According to r2SCAN+D3(BJ), Ti2HfSe6 (P-31m) (P-31m order with 67% unlike pairs) has a density of states N(E) averaged over approximately E_F ± 0.4 eV of 0.238 states/eV per atom.
According to EV93, C4Cl4S3 (P-1) (at 1 GPa) has a hole conductivity effective mass (directional harmonic mean) of 3.839 m0.
At the PET-OMat-S+D3(BJ) (machine-learned potential) level, C14H4Te12 (P21) shows an atomic volume of 20.5 Å^3/atom.
At the LDA level, CsScMnBr6 (P312) (remark: doubtful: it includes the strain energy of another functional's geometry) shows an enthalpy of formation of -1.62 eV atom⁻¹.
According to r²SCAN, FeHf5 (C2/m) has a density of states N(E) averaged over approximately E_F ± 0.2 eV of 0.974 states/eV per atom.
According to PBEsol+DMFT, Ni3PtFe2 (P4/mmm) (-1.6% biaxial strain in the (001) plane) has a maximum PM-phase persistent d-shell moment of 2.266 Bohr magnetons and a largest instantaneous d-shell moment m_inst of 2.614 Bohr magnetons.
At the PBEsol level, SnNa2S2Te (Imm2) (remark: doubtful) shows a hole conductivity effective mass (directional harmonic mean) of 0.778 m0.
According to HSE06, RhScBaO6 (P-31c) (-1% biaxial strain in the (0001) plane) has a highest spin magnetic moment among all atomic sites of 1.168 Bohr magnetons.
At the BEEF-vdW level, Ni7Fe (P-6m2) shows a theoretical energy band gap of 0.00 eV.
At the HSE06 level, CN (Pnnm) shows a distance from N to its farthest first-shell neighbor of 1.467 Å.
At the PET-OMat-S (machine-learned potential) level, La3GdIn4 (P4/mmm) shows a lowest zone-center optical phonon frequency (negative if imaginary) of 42.69 cm^-1.
At the r²SCAN level, VNi2Ga (P4/mmm) shows a bulk modulus B of 198 GPa.
According to PET-OMAD-S (machine-learned potential), Cu4Al (P213) (+2% biaxial strain in the (110) plane) has an E_strain of 6.045 meV atom⁻¹ and a direction-averaged in-plane stress σ_ip (positive for tension) of 3.904 GPa.
According to r²SCAN, Rh2CoPtAl4 (R-3m) has a density of states N(E) averaged over approximately E_F ± 0.2 eV of 0.216 states/eV per atom, a degree of spin polarisation around E_F of 35.36 % and a highest spin magnetic moment among all atomic sites of 1.335 Bohr magnetons.
According to HSE06, Na2KAsO4 (I-42m) has an electron band mass of 0.45 m0.
At the PBEsol level, Al2CuCo (I4/mmm) shows an atomic volume of 12.0 Å^3/atom.
According to MS-B86bl, Hf4CO (Cmmm) (remark: doubtful: it includes the strain energy of another functional's geometry) has an energy relative to the ordered I41md structure of 3.830 meV atom⁻¹.
At the r²SCAN level, Fe2VCSn (P4/mmm) (remark: not the ground state) shows a density of states N(E) averaged over approximately E_F ± 0.2 eV of 0.695 states/eV per atom, a degree of spin polarisation around E_F of -63.28 %, a G_Hill of 84.12 GPa, a Hill-averaged Young's modulus of 214.7 GPa, an elastic stiffness coefficient c11 of 310.7 GPa and an elastic stiffness coefficient c12 of 109.2 GPa.
According to r2SCAN+rVV10, cubic HfPbO3 has a hole conductivity effective mass (directional harmonic mean) of 0.492 m0.
At the PBEsol level, ZrGeSiN4 (Imma) (-0.5% biaxial strain in the (001) plane) shows a theoretical energy band gap of 0.31 eV.
At the PBEsol level, Ga4NiGdGe2 (R-3m) shows a volumetric mass density of 7.253 g/cc, a ⟨d_NN⟩ of 2.513 Å, a unit-cell edge length a of 4.066 Å, a lattice parameter c of 30.71 Å and a first-shell ⟨d⟩ at the Ga site of 2.639 Å.
According to r²SCAN, ZnHg2PbTe4 (I-4) has an enthalpy of formation of -0.28 eV atom⁻¹.
At the r2SCAN+rVV10 level, PtCo5MoTa (P4/mmm) (on the lattice of TaMoCo5Ni) shows a magnetization M of 0.24 Bohr magnetons per atom.
According to PET-OMat-S (machine-learned potential), Zn3Pt2Ce (P6/mmm) has a bulk modulus B of 105 GPa.
According to PBEsol, VHf (Pm-3m) (spins tetrahedral) has a magnetization M of 0.00 Bohr magnetons per atom.
According to PBEsol, SrAg4Zn (P-6m2) (+1% biaxial strain in the (0001) plane) has an E_strain of 1.318 meV atom⁻¹ and a direction-averaged in-plane stress σ_ip (positive for tension) of 1.064 GPa.
According to PBEsol, Cd3MgSeTe3 (P3m1) has an elastic stiffness coefficient c13 of 29.69 GPa, an elastic stiffness coefficient c33 of 68.85 GPa, an elastic stiffness coefficient c44 of 10.91 GPa, a Poisson's ratio (Voigt–Reuss–Hill average) of 0.360, a longitudinal acoustic velocity (polycrystalline average) of 3.360 km s⁻¹ and a polycrystalline shear wave velocity of 1.571 km s⁻¹.
At the r²SCAN level, Ag3PdSr4 (R-3m) shows a volumetric mass density of 5.693 g/cc, a ⟨d_NN⟩ of 3.275 Å, a unit-cell edge length a of 5.449 Å, a lattice parameter c of 26.57 Å and an average distance from the Pd site to its 8 nearest neighbors of 3.286 Å.
At the r²SCAN level, α-quartz SiO2 shows an enthalpy of formation of -3.06 eV atom⁻¹. Measurements on SiO2 (P3221) find a formation enthalpy of -3.145 eV/atom (α-quartz, single crystal, 298 K).
At the GW (G0W0@r2SCAN) level, CdCu2SiS4 (I-42m) shows a theoretical energy band gap of 1.76 eV. In the lab, CdCu2SiS4 (orthorhombic, Pmn21) shows a band gap of 2.45 eV.
According to PBEsol, InCdLa (P63mc) has an atomic volume of 26.8 Å^3/atom.
At the PBEsol level, Cd5Ni2Zr (I4/mmm) shows an atomic volume of 17.4 Å^3/atom.